Compound	Symmetry	System	Method	Remark	Log10 of the vacancies per host atom needed to trap half of the C (100 °C)	Log10 of the vacancies per host atom needed to trap half of the C (400 °C)	Log10 of the vacancies per host atom needed to trap half of the C (800 °C)
MoN	Pnma	C at a vacancy trap on the Mo sublattice	r2SCAN+rVV10 on rescaled r2SCAN geometries	not checked against measurements	-11.2	-6.1	-3.7